{"formula": "LuCu2", "sg": "Imma", "xc": "RPBE", "remark": "not checked against measurements", "Sharvin conductance per unit area through the (001) plane [×10¹⁵ S/m²]": 0.521, "Sharvin conductance per unit area through the (100) plane [×10¹⁵ S/m²]": 0.750, "Sharvin conductance per unit area through the (010) plane [×10¹⁵ S/m²]": 0.485, "Sharvin conductance per unit area through the (110) plane [×10¹⁵ S/m²]": 0.730, "Sharvin conductance per unit area through the (101) plane [×10¹⁵ S/m²]": 0.706, "Sharvin conductance per unit area through the (011) plane [×10¹⁵ S/m²]": 0.510}
{"formula": "LiRh3", "sg": "Imm2", "xc": "r²SCAN", "remark": "not checked against measurements", "Sharvin conductance per unit area through the (001) plane [×10¹⁵ S/m²]": 1.04, "Sharvin conductance per unit area through the (100) plane [×10¹⁵ S/m²]": 1.39, "Sharvin conductance per unit area through the (010) plane [×10¹⁵ S/m²]": 0.793, "Sharvin conductance per unit area through the (110) plane [×10¹⁵ S/m²]": 1.37, "Sharvin conductance per unit area through the (101) plane [×10¹⁵ S/m²]": 1.32, "Sharvin conductance per unit area through the (011) plane [×10¹⁵ S/m²]": 1.03}
{"formula": "CaNiIn4", "sg": "Cmcm", "xc": "TASK", "remark": "not checked against measurements", "Sharvin conductance per unit area through the (001) plane [×10¹⁵ S/m²]": 0.443, "Sharvin conductance per unit area through the (100) plane [×10¹⁵ S/m²]": 0.540, "Sharvin conductance per unit area through the (010) plane [×10¹⁵ S/m²]": 0.376, "Sharvin conductance per unit area through the (110) plane [×10¹⁵ S/m²]": 0.534, "Sharvin conductance per unit area through the (101) plane [×10¹⁵ S/m²]": 0.515, "Sharvin conductance per unit area through the (011) plane [×10¹⁵ S/m²]": 0.449}
{"formula": "Pd2In", "sg": "Pnma", "xc": "r²SCAN", "remark": "not checked against measurements", "Sharvin conductance per unit area through the (001) plane [×10¹⁵ S/m²]": 0.673, "Sharvin conductance per unit area through the (100) plane [×10¹⁵ S/m²]": 0.438, "Sharvin conductance per unit area through the (010) plane [×10¹⁵ S/m²]": 0.606, "Sharvin conductance per unit area through the (110) plane [×10¹⁵ S/m²]": 0.551, "Sharvin conductance per unit area through the (101) plane [×10¹⁵ S/m²]": 0.501, "Sharvin conductance per unit area through the (011) plane [×10¹⁵ S/m²]": 0.660}
{"formula": "LuAlSi", "sg": "Cmcm", "xc": "r²SCAN+SOC", "remark": "not checked against measurements", "Sharvin conductance per unit area through the (001) plane [×10¹⁵ S/m²]": 0.367, "Sharvin conductance per unit area through the (100) plane [×10¹⁵ S/m²]": 0.526, "Sharvin conductance per unit area through the (010) plane [×10¹⁵ S/m²]": 0.286, "Sharvin conductance per unit area through the (110) plane [×10¹⁵ S/m²]": 0.499, "Sharvin conductance per unit area through the (101) plane [×10¹⁵ S/m²]": 0.470, "Sharvin conductance per unit area through the (011) plane [×10¹⁵ S/m²]": 0.361}
{"formula": "Ca2Pt2Cd", "sg": "Immm", "xc": "r²SCAN", "remark": "not checked against measurements", "Sharvin conductance per unit area through the (001) plane [×10¹⁵ S/m²]": 0.362, "Sharvin conductance per unit area through the (100) plane [×10¹⁵ S/m²]": 0.569, "Sharvin conductance per unit area through the (010) plane [×10¹⁵ S/m²]": 0.537, "Sharvin conductance per unit area through the (110) plane [×10¹⁵ S/m²]": 0.574, "Sharvin conductance per unit area through the (101) plane [×10¹⁵ S/m²]": 0.565, "Sharvin conductance per unit area through the (011) plane [×10¹⁵ S/m²]": 0.500}
{"formula": "Mg3Pt", "sg": "P6_3cm", "case": "crystal structure from r2SCAN", "xc": "LAK", "Sharvin conductance per unit area through the (0001) plane [×10¹⁵ S/m²]": 0.524, "Sharvin conductance per unit area through the (10-10) plane [×10¹⁵ S/m²]": 0.494, "Sharvin conductance per unit area through the (11-20) plane [×10¹⁵ S/m²]": 0.505, "Sharvin conductance per unit area through the (10-11) plane [×10¹⁵ S/m²]": 0.535}
{"formula": "ReCoB", "sg": "Pnma", "xc": "TASK", "remark": "not checked against measurements; the lattice has imaginary phonons at 295 K in one or more functionals", "Sharvin conductance per unit area through the (111) plane [×10¹⁵ S/m²]": 0.655, "ballistic conductance per area, mean over all planes [×10¹⁵ S/m²]": 0.558}